Simulation summary

Formula & Space group & Case & Theory & Remark & Result \\
\hline
Ca$_{3}$NbO$_{6}$ (10-2) surface & P2$_{1}$/c, monoclinic & CaO-terminated, with O beneath & r2SCAN & - & work function φ 4.83 eV \\
SrNiF$_{6}$ & R-3m, rhombohedral & Y incorporated on the Sr sublattice, under the most favorable growth conditions for the defect & r2SCAN with HSE06 band edges & further charges may be stable & formation energy in the +1 charge state with the Fermi level at the valence band maximum -1.26 eV; formation energy in the 0 charge state with the Fermi level at the valence band maximum 0.98 eV \\
baddeleyite (zirconium(IV) oxide) & - & Mg–Hf defect pair (Mg$_{\mathrm{Zr}}$–Hf$_{\mathrm{Zr}}$) & r2SCAN & - & relative energy of the most stable configuration found at 4.56 Å separation (q = -2, closest pair set to zero) 0.00 eV \\
sapphire (aluminum(III) oxide) & - & Ti–Ca defect pair (Ti$_{\mathrm{Al}}$–Ca$_{\mathrm{Al}}$) & PBE0 & - & E$_{bind}$ for Ca$_{\mathrm{Al}}$[+] + Ti$_{\mathrm{Al}}$[+] ⇌ (Ca$_{\mathrm{Al}}$-Ti$_{\mathrm{Al}}$)[2+] (positive = bound) 0.04 eV; E$_{bind}$ for Ca$_{\mathrm{Al}}$[0] + Ti$_{\mathrm{Al}}$[+] ⇌ (Ca$_{\mathrm{Al}}$-Ti$_{\mathrm{Al}}$)[+] (positive = bound) 0.36 eV; E$_{bind}$ for Ca$_{\mathrm{Al}}$[-] + Ti$_{\mathrm{Al}}$[+] ⇌ (Ca$_{\mathrm{Al}}$-Ti$_{\mathrm{Al}}$)[0] (positive = bound) 0.68 eV; E$_{bind}$ for Ca$_{\mathrm{Al}}$[-] + Ti$_{\mathrm{Al}}$[0] ⇌ (Ca$_{\mathrm{Al}}$-Ti$_{\mathrm{Al}}$)[-] (positive = bound) 0.13 eV; E$_{bind}$ for Ca$_{\mathrm{Al}}$[-] + Ti$_{\mathrm{Al}}$[-] ⇌ (Ca$_{\mathrm{Al}}$-Ti$_{\mathrm{Al}}$)[2-] (positive = bound) -0.35 eV \\